Compound, Symmetry, System, Method, Remark, Result
bare amorphous Al2O3, -, "etch step COF2(g) → COF (on 1 Al and 1 O) + F (on 1 Al), with the surface's O-Al parted (COF2 breaking its C-F bond), 1.11 nm² cell", rev-vdW-DF2//r²SCAN+rVV10, not checked against measurements; one patch of a glass that a learned potential made; the path starts from an adduct; the saddle covers only a later part of the step; the saddle covers only part of the step, "E_a,rev 0.08 eV"
a-Ga₂O₃, -, "Ga atom (bonded to 5 O; to 4 O without the defect; 2.38 Å from the defect) at interstitial H (charge -1; as a hydroxyl; nearest metals Ga at 2.4 Å, Ga at 2.6 Å, Ga at 2.6 Å, Ga at 2.7 Å and Ga at 2.8 Å)", LAK on r²SCAN geometries, such values missed their lab check; a learned potential made the glass; metals trap two of the electrons; includes a lasting rearrangement of the glass, ⁷¹Ga quadrupole coupling constant (C_Q) 19.2 MHz
GeS₂ (amorphous), -, "one HCl molecule, at the bottleneck of one simulation cell, centered 2.37 Å from the nearest atom of the unperturbed glass, shortest guest–host contact H···S 2.01 Å", transition-state theory on r²SCAN+rVV10, "not checked against measurements; a learned potential made the glass; for the intact gas, which may also react with the glass; uncertain by an order of magnitude or more; a real film may be far more permeable", decadic logarithm of the gas permeability coefficient in mol·m⁻¹·s⁻¹·Pa⁻¹ for that cell at infinite dilution and 200 °C -19.2; decadic logarithm of the gas permeability coefficient in mol·m⁻¹·s⁻¹·Pa⁻¹ for that cell at infinite dilution and 400 °C -18.0
clean Cu(111), -, "C atom (bonded to 3 H and N; one of 4 alike) of intact adsorbed Zr(NEtMe)4, areal coverage of 0.67 per square nanometer", RPBE ΔSCF on r²SCAN+rVV10 geometries, "its lab check passed, but had no case like this", "C 1s BE (vs. E_F, one-point calibration to experiment) 285.29 eV"
gas-phase protolysis of Si(CH₃)₃(N(CH₃)₂) by HBr to SiBr(CH₃)₃ + HN(CH₃)₂, -, -, PBE0-D3(BJ)//ωB97X-D3(BJ), the same calculation in ωB97M-V missed its lab check on activation energies, "TS enthalpy at 298 K relative to separated reactants (singlet pathway, step 2 of 2) -2.5 kJ mol⁻¹"
cubic Rh, "Fm-3m, No. 225", "randomly distributed Ge_Rh substitutional defects, c = 2.9/100 per lattice site", PBEsol, -, "root-mean-square displacement of atoms from their ideal lattice positions 0.02 Å; ε₁,max over all cells, relative to the perfect crystal at equal volume, ±2 points 0.2 %"
β-Si₃N₄(0001) surface with 6.0 NH₂ and 6.0 NH groups per nm², -, "N atom (in H5N2Si; bonded to 2 H and N) of the adsorbed product of the step N-SiH2Cl* + N2H4 → N-SiH2(NHNH2)* + HCl (earlier: SiH2Cl2 binds at N-H and loses Cl as HCl), areal coverage of 0.67 per square nanometer", PBEsol ΔSCF on r²SCAN+rVV10 geometries, "its lab check passed, but had no case like this; the product may have lower forms", "N 1s core-level binding energy (CLBE, from the surface's pre-adsorption vacuum level, aligned to one measured peak) 404.12 eV; N 1s relative binding energy (substrate line set to zero) 3.57 eV"
GaF₃(01-12) at its fivefold site, -, "reaction Ga* + F* + iPrOH(g) → Ga(OiPr)* + HF(g) at a top Ga atom (originally bonded to 5 F), surface unit cell of 2.01 nm²", RPBE//r²SCAN+rVV10, not checked against measurements, reaction energy ΔE for taking up the ligand 0.47 eV
ligand-exchange intermediate for PtF₆(g) + SiH₂I₂(g) → PtF₅I(g) + SiH₂FI(g), -, "triplet, whose only reacting bonds are the old Pt-F and the new Si-F", ωB97X-D3(BJ), -, interatomic distance R(Pt-F) for the bond cleaved during the reaction 2.10 Å; Mayer bond index of the Pt-F bond that the reaction cleaves 0.27; interatomic distance R(Si-I) for the bond cleaved during the reaction 6.09 Å; Mayer bond index of the Si-I bond that the reaction cleaves 0.00; d(Pt–I) for the bond formed by the reaction 3.40 Å; Pt-I Mayer bond order (bond formed by the reaction) 0.00
m-HfO₂, -, "complex of scandium replacing hafnium and carbon replacing oxygen, charge 0, spin 1/2, on the O site with 3 Hf at a mean 2.08 Å, about C1 symmetry, nucleus: O with 1 C at 1.39 Å, 1 Sc at 2.11 Å and 2 Hf at 2.23 to 2.73 Å, 1.39 Å from the atom with the most spin", HSE06, -, ¹⁷O hyperfine coupling (A_xx + A_yy + A_zz)/3 -13.4 MHz; ¹⁷O anisotropic HFCC A_aniso (A∥ = A_iso + 2A_aniso) -18.5 MHz; e²qQ/h for ¹⁷O -8.06 MHz; EFG asymmetry parameter η 0.48; Voronoi atomic spin population ρ 0.111 electrons; s-orbital spin population in the atom's PAW sphere 0.002 electrons
reaction CH4* → CH3* + H* on Si-terminated MnP-type RhSi(011) (axes b < a < c) precovered with 8.8 CH3 per nm², -, 1.58 nm² surface supercell, rev-vdW-DF2, "the layer has a lower arrangement that the search missed; the barrier may be too high, as the path starts above the reactants' lowest state; counts from the reactant's rearranged layer; the top may be too high, as its layer is in a higher form than the reactant's; the search may have missed a lower arrangement of the layer; the barrier may be too low, as DFT didn't follow the whole path", C-H bond length in the transition state (breaking bond) 1.65 Å; magnitude of the TS imaginary frequency with the slab atoms held fixed 486 1/cm; net adsorbate charge at the transition state from Bader analysis -0.13 e; zero-point energy correction to the forward activation energy -0.10 eV
wurtzite GaN co-doped with Mg (12.5% of cation sites) and Mo (4.17% of cation sites), -, "unstressed, one Ga₄₀Mg₆Mo₂N₄₈ SQS, uniform polarity inversion across the flat-layer hexagonal state", LDA, the same calculation in r2SCAN+rVV10 missed its lab check; real films switch at far lower fields, "E_c,int from the path's maximum slope, forward direction 29.4 MV/cm; backward intrinsic coercive field (maximum-slope estimate from the switching path) 29.9 MV/cm"
amorphous phase of InGaZnO₄ (3 K/ps quench), -, "Zn atom (bonded to 3 O; to 4 O without the defect; 2.19 Å from the defect) at an O vacancy (charge +2; the missing O was bonded to 1 Ga and 2 Zn; nearest metals Zn at 2.2 Å, Ga at 2.7 Å, Zn at 2.8 Å, Zn at 3.0 Å and Ga at 3.5 Å)", r2SCAN, "not checked against measurements; a learned potential made the glass; includes a lasting rearrangement of the glass; without the cell's charged background, about 0.2 eV higher per unit of positive charge; with the core hole its sign may differ", "Zn 1s binding energy shift in the initial-state approximation, relative to the Zn mean in the pristine film 0.76 eV; initial-state contribution to the Zn 1s binding energy shift, referenced to the same atom with no defect present 0.47 eV"
bare Mo(110), -, "band of the antisymmetric Mo-C stretch of C bonded to three Mo, O and W (the highest in wavenumber of 3 such; one mode per cell) at the reacting site after the step W(CO)6 → W(CO)5* + CO*, 1.1 nm² cell", rev-vdW-DF2, not checked against measurements; the product may have lower forms, IR intensity per cell with the field normal to the surface 1.0 km/mol
4H-SiC, -, "complex of scandium replacing silicon and chlorine replacing carbon, 4H polytype, charge +1, spin 1/2, on the quasi-cubic site of C and the quasi-cubic site of Si, about Cs symmetry, nucleus: Si with 4 C at 1.87 to 1.90 Å, 3.15 Å from the atom with the most spin, mean of 2 alike", DD-PBE0 on HSE06 geometries, the isotropic part lacks core polarization, isotropic hyperfine constant a(²⁹Si) -28.7 MHz; anisotropic ²⁹Si hyperfine constant b (A∥ = a + 2b) -1.46 MHz
adatom of Ni on free-standing puckered monolayer SnS, -, -, rev-vdW-DF2, the same atoms are lower as another defect; an unsure charge correction; such values missed their lab check, (+2/+1) defect level above the top of the valence band -0.05 eV; (+2/+1) defect level below the bottom of the conduction band 1.56 eV; (+2/+1) charge transition level relative to the vacuum level -4.85 eV
the reaction CO2* → CO* + O* on Ru(10-15) precovered with 8.9 O per nm², -, 1.35 nm² cell, RPBE//rev-vdW-DF2, "the layer rearranges into a higher form than its reference, and a lower one may exist; the barrier may be too high, as the path starts above the reactants' lowest state; the search may have missed a lower arrangement of the layer", reverse activation barrier from the separately adsorbed products 0.83 eV
O₂ interstitial in amorphous In-Zn oxide with a cation ratio of In:Zn = 1:2, -, -, HISS, "a learned potential made the glass; not checked against measurements, and a related check on crystals missed", σ(U) over sites next to voids 0.68 eV
amorphous In-Ga oxide (In:Ga = 2:1), -, "In atom (bonded to 5 O; 3.43 Å from the defect) at two interstitial H from a split H2 (charge 0; as one H on metal and a hydroxyl; the metals nearest to either H are In at 1.8 Å, Ga at 2.6 Å, In at 2.7 Å, In at 2.7 Å and In at 2.8 Å)", r2SCAN, not checked against measurements; a learned potential made the glass; with the core hole its sign may differ, "In 1s binding energy shift in the initial-state approximation, relative to the In mean in the pristine film 0.07 eV; initial-state contribution to the In 1s binding energy shift, referenced to the same atom with no defect present 0.03 eV"
cubic diamond (C), -, "palladium on a lattice site, total spin moment of 2 μB in the 0 charge state and 3 μB in the -1 charge state", r2SCAN, the spin is unsure, mass-weighted displacement ΔQ between charge states 0 and -1 1.01 amu^½ Å; ΔR_max between charge states 0 and -1 0.10 Å
non-crystalline Ga-Zn oxide of metal composition Ga:Zn = 1:5, -, "Zn atom (bonded to 4 O; 2.47 Å from the defect) at interstitial H (charge +1; as a hydroxyl; nearest metals Zn at 2.4 Å, Zn at 2.5 Å, Zn at 2.5 Å, Zn at 2.6 Å and Zn at 2.8 Å)", HSE06 on r²SCAN geometries, such values missed their lab check; a learned potential made the glass; includes a lasting rearrangement of the glass, QCC C_Q for Zn-67 18.3 MHz
MoSi₂, -, "[1-11]-oriented step edge on the (110) face, C11b, (1×1), step height one layer", RPBE on rescaled PBEsol geometries, not checked against measurements; not resolved from the numerical error, prefactor A of the repulsive energy per unit length A/w² between steps a distance w apart 91 meV Å
MgO, -, "complex of boron replacing magnesium and boron replacing magnesium, charge -1, C2v symmetry, atom: the other of the defect's two B, with 2 O, 1 B and 1 Mg as neighbours", r2SCAN, -, on-site force constant along the stiffest axis (all other atoms fixed) 51.4 eV/Å²; on-site force constant along the intermediate principal axis (all other atoms fixed) 22.9 eV/Å²; minimum principal value of the onsite force-constant tensor Φ_ii (all other atoms clamped) 10.6 eV/Å²
gas-phase ion-pair formation e⁻ + RuCpH(CO) → RuCpH⁻ + CO⁺ + e⁻, -, -, CCSD(T)//ωB97X-D3(BJ), not checked against measurements; some of this molecule's thresholds have a large triples correction; a ground state's spin is unsure, 0 K thermochemical threshold energy 15.57 eV
reaction Ru(chd)(CO)3* → Ru(CO)3* + chd* on Al-terminated RuAl(100) precovered with 14.9 Al per nm², -, "1.61 nm² cell, chd: 1,3-cyclohexadiene", harmonic transition-state theory on r²SCAN+rVV10//rev-vdW-DF2, "the same calculation in rev-vdW-DF2 missed its lab check on clean surfaces' barriers; the layer is metastable; DFT didn't follow the whole path; may be too fast, as any rise to the separated fragments isn't counted", log10 of the reactive sticking probability at 300 °C 0.0
wurtzite AlN, P63mc, "Na on Al's site, charge -1, spin 1/2, about Cs symmetry, nucleus: N with 3 Al at 1.80 to 1.82 Å and 1 Na at 2.17 Å, 3.61 Å from the atom with the most spin, mean of 2 alike", r²SCAN on HSE06 geometries, -, ¹⁴N nuclear quadrupole coupling constant -0.60 MHz; Voronoi atomic spin population ρ 0.041 electrons
polar orthorhombic (Pca21) Hf0.5Zr0.5O2 with Zn on 3.12% of the cation sites and compensating vacancies on 1.56% of the O sites, -, "(001) film at +2% biaxial strain, one quasi-random Zr16Hf15ZnO63 cell, lowest unconstrained path found for polarization reversal in 32 formula units", r²SCAN+rVV10, -, average volume per cation in the transition-state structure 34.61 Å3; calculated E_gap (at the transition state) 3.98 eV
α-cristobalite SiO₂(101) slab with 4.9 single Si–OH groups per square nanometer of surface, -, "reaction Y-O-H* + ZnEt2 → Y-O-ZnEt* + C2H6 (next cycle's ligand exchange; following O-H* + YCp3 → O-Y(C5H5)2* + CpH and then O-Y(C5H5)2* + H2O → O-Y(C5H5)(OH)* + CpH and then O-Y(C5H5)(OH)* + H2O → O-Y(OH)2* + CpH; the grafted Y is bonded to three O and one OH of the surface), 1.63 nm² surface cell", r²SCAN+rVV10, "this method missed its lab check on barriers; a surface group had already gained or lost an atom, unlike in the equation; the reference surface relaxed to a lower form; the starting fragment isn't quite the equation's", "forward barrier from the adsorbed state 1.39 eV; transition state energy E_TS referenced to the non-interacting reactants 0.26 eV; reverse barrier from the adsorbed products 1.72 eV; overall barrier for reaction and desorption, taken as the largest uphill energy difference from any earlier to any later state 1.39 eV"
the gas-phase protolysis TaBr2F3 + HF → TaBrF4 + HBr, -, -, ωB97M-V//ωB97X-D3(BJ), -, Eckart tunneling coefficient of the highest-lying transition state at 100 °C 1; Eckart tunneling coefficient of the highest-lying transition state at 200 °C 1; Eckart tunneling coefficient of the highest-lying transition state at 300 °C 1; Eckart tunneling coefficient of the highest-lying transition state at 400 °C 1
clean Ag(111), -, "ordered monolayer of the sulfonic acid C4H10O3S (R-SO3H → RSO3* + ½ H2, R = butyl), 3.47 molecules/nm², 1 per cell", r²SCAN+rVV10 on rev-vdW-DF2 geometries, this kind of calculation missed its lab check; such changes were mostly too negative, coating-induced work function change -0.71 eV
monoclinic ZrO2, P21/c, "Cl on O's site next to N on O's site, charge +1, spin 1/2, on the O site with 3 Zr at a mean 2.09 Å and the O site with 3 Zr at a mean 2.09 Å, about C1 symmetry, nucleus: O with 3 Zr at 2.04 to 2.22 Å, 2.77 Å from the atom with the most spin", PBEsol on HSE06 geometries, this charge is never the stable one, ¹⁷O hyperfine coupling (A_xx + A_yy + A_zz)/3 -8.72 MHz; ¹⁷O anisotropic HFCC A_aniso (A∥ = A_iso + 2A_aniso) -6.97 MHz; e²qQ/h for ¹⁷O -0.71 MHz; Voronoi atomic spin population ρ 0.045 electrons
a single Ta adatom on Pd(100), -, -, transition-state theory on RPBE with PBEsol's prefactor, "the same calculation in r2SCAN+rVV10 missed its lab check on barriers; the adatom is metastable, as it's lower once it enters or rearranges the surface; the program warned about an electronic state; the slab's magnetism may be an artefact; the prefactor is assumed, and may be tenfold off; only a scale, as the barrier is under 3 kT", adatom-surface atom exchange rate per path at 250 °C 2.8e+11 s⁻¹; adatom-surface atom exchange rate per path at 400 °C 4.9e+11 s⁻¹